DFT results

AgBC4N4 (silver tetracyanoborate) (P-43m), substitutional P impurity at the N site, 1/16 substitution by PET-OMat-S+D3(BJ) (machine-learned potential) => substitution energy 1.9 eV
Nb3Au (Pm-3n), W substituting for Nb, 1 in 24 by PBEsol => substitution energy 0.6 eV
LuCo3B2 (P6/mmm), substitutional Y impurity at the Lu site, 1/6 substitution by r2SCAN+SOC => substitution energy 0.3 eV
rock-salt zirconium carbide (Fm-3m), substitutional S impurity at the C site, 1/16 substitution by r²SCAN (remark: doubtful) => substitution energy -1.4 eV
Hf2ZrSnSe8 (P3m1), substitutional S impurity at the Se site (site 2 of 8), 1/24 substitution by r2SCAN+rVV10 => substitution energy -0.4 eV
BeAg2GeS4 (I-4), substitutional Bi impurity at the Ge site, 1/4 substitution by rev-vdW-DF2 (remark: doubtful: it includes the strain energy of another functional's geometry) => substitution energy 1.4 eV
L12 Fe3Ga (Pm-3m), substitutional W impurity at the Fe site, 1/24 substitution by PET-OMat-S (machine-learned potential) => substitution energy 1.1 eV
PdTl2 (I4/mcm), substitutional Pt impurity at the Pd site, 1/8 substitution by r2SCAN+SOC => substitution energy 0.3 eV
stannite Cu2CdSnTe4, substitutional As impurity at the Cd site, 1/4 substitution by PET-OMAD-S (machine-learned potential) => substitution energy 1.8 eV
Li4Ba3Bi4 (C2/m), substitutional Sb impurity at the Bi site (6-fold site), 1/12 substitution by PBEsol => substitution energy -0.2 eV
CuTiGe (I4/mmm), substitutional Bi impurity at the Ge site, 1/18 substitution by PBEsol => substitution energy 1.9 eV
InTe (I4/mcm), Gd substituting for In (4-fold site), 1 in 16 by r²SCAN => substitution energy -2.1 eV